DFT results

compound  space group  case  theory  remark  ΔEf [eV per atom]
Sr2RuTiO6  P4/mmm, #123  -  GGA-PBE  -  -2.5
ordered AlAs0.5Sb0.5  R3m, #160  -  PBEsol+D3  doubtful: it includes the strain energy of another functional's geometry  -0.2
LaYO3  P3m1, #156  -  GGA-PBEsol  -  -3.5
KLaRu2O6  Imm2, #44  -  r²SCAN  -  -2.0
ReRu  R-3m, #166  -  SevenNet-l3i5 (machine-learned potential)  -  0.0
BaSrZrPbO6  Pmmm, #47  -  GGA-PBEsol  -  -2.6
Ag6GaBi  Pmm2, #25  -  SevenNet-0 (machine-learned potential)  -  0.1
LaSbAl2O6  R32  -  SevenNet-0+D3(BJ) (machine-learned potential)  -  -2.8
RuCoGeSi  Pmn21, #31  -  SevenNet-0 (machine-learned potential)  -  -0.4
Zr2AlN MAX phase  -  -  MACE-MPA-0 (machine-learned potential)  -  -1.1
CuGeO2  P4/nmm, #129  -  rVV10  -  -0.9
V6SiAs  Pm-3, #200  -  GGA-PBEsol  doubtful: it includes the strain energy of another functional's geometry  -0.5
Y4Sc2InGaN8  Pm  -  GGA-PBE  -  -1.2
ZrNbCSi  R3m, #160  -  PET-OMat-S (machine-learned potential)  -  -0.6
Ge2SbGaTe5  P3m1, #156  ordered, space group P3m1, 10% unlike pairs  PET-OMat-S (machine-learned potential)  doubtful: it includes the strain energy of another functional's geometry  -0.1
MgLaYO4  I4mm, #107  -  SCAN  -  -3.5